First-principles data

harmonic transition-state theory on optB88-vdW//rev-vdW-DF2 gives the reaction Al(C2H5)2* + CuCl* → Al(C2H5)2Cl* + Cu* on Al/Cu-terminated θ-CuAl2(101) (remark: the same calculation in rev-vdW-DF2 missed its lab check on barriers; the saddle is only one stage's, and another may be higher; DFT didn't follow the whole path) a log10 of the forward rate constant in s⁻¹ (200 °C, per site at unit coverages) of 11.9, a log10 of the forward rate constant in s⁻¹ (300 °C, per site at unit coverages) of 11.9, a log10 of the forward rate constant in s⁻¹ (400 °C, per site at unit coverages) of 11.8 and a log10 of the backward rate constant in s⁻¹ (300 °C, per site at unit coverages) of 9.4.
r2SCAN molecular dynamics predicts that the recoil ejection of Si from the surface of bare CoSi2(111), ending in a Si-Co-Si trilayer (kick along the outward normal to the Si atom, which has 3 Si-Si and 3 Si-Co bonds to the surface and is outermost, 1.10 nm² cell at 0 K, one trajectory after a recoil of 6.962 eV) has a magnetic moment within the Si's atomic spheres (at 89.27 fs) of 0.54 μB and a magnetic moment within the Si's atomic spheres (at 121.07 fs) of 0.56 μB.
ωB97X-D3(BJ) gives the gas-phase insertion MoH2(EtCp)2 + SiF2 → MoH(SiHF2)(EtCp)2 a reaction entropy at 298 K and 1 bar of -189.4 J/(mol K) and a zero-point contribution to the reaction enthalpy of 11.0 kJ/mol.
HSE06 on r2SCAN geometries predicts that an In atom (bonded to 6 O; 3.90 Å from the defect) at interstitial H (charge -1; as H on metal; nearest metals Zn at 1.6 Å, In at 1.9 Å, Zn at 2.1 Å, Zn at 2.6 Å and Zn at 3.2 Å) in amorphous ternary oxide containing indium and zinc in a mole ratio of 1 to 2 (remark: such values missed their lab check, which had only other elements; a learned potential made the glass; usually not the lowest form at this charge) has a quadrupole coupling C_Q of ¹¹⁵In of 176 MHz.
r2SCAN+rVV10 on rescaled r2SCAN geometries predicts that an interstitial Br atom in IrAl in No. 221 (at 1 bar Br2, assuming no compound formation) (remark: not checked against measurements; the real crystal is probably full of vacancies, unlike this ideal one; the small cell strains the interstitial, raising its energy) has a log10 of the solubility in Br atoms per host atom (100 °C) of -153.4, a log10 of the solubility in Br atoms per host atom (400 °C) of -86.9 and a log10 of the solubility in Br atoms per host atom (800 °C) of -56.0.
r2SCAN with a full core hole gives an O atom (neighbours Ga at 1.85 Å (which has 4 O), Ga at 1.94 Å (5 O), Ga at 2.01 Å (5 O)) in amorphous ternary oxide containing gallium and zinc in a mole ratio of 1 to 1 (defect-free quenched configuration #2, spectral broadening 1 eV, measured ZnO peak used as the energy calibration standard) (remark: such values missed their lab check; a learned potential made the glass) an onset of the O K-edge absorption (where the cross-section reaches 0.25 Mb) of 532.47 eV, a centroid of the O K-edge absorption (over 528 to 548 eV) of 538.84 eV, a peak energy of the O K-edge absorption (1st of 4 peaks) of 534.0 eV, a peak energy of the O K-edge absorption (2nd of 4 peaks) of 537.0 eV, a peak energy of the O K-edge absorption (3rd of 4 peaks) of 540.1 eV and a peak energy of the O K-edge absorption (4th of 4 peaks) of 541.5 eV.
LAK on r2SCAN geometries predicts that a Ga atom (bonded to 5 O at 1.83 to 2.10 Å) in amorphous ternary oxide containing indium and gallium in a mole ratio of 1 to 1 (defect-free, melt-quenched sample 6) (remark: such values missed their lab check; a learned potential made the glass; the sign means little, as η is near 1) has a quadrupole coupling C_Q of ⁷¹Ga of -23.3 MHz.
rev-vdW-DF2 predicts that the reaction Ta(CH3O)N* + H* → TaN* + CH3OH* on N-terminated ε-TaN(10-11) (remark: this method missed its lab check; a much lower path may exist) has an activation barrier from the separately adsorbed reactants of 3.04 eV.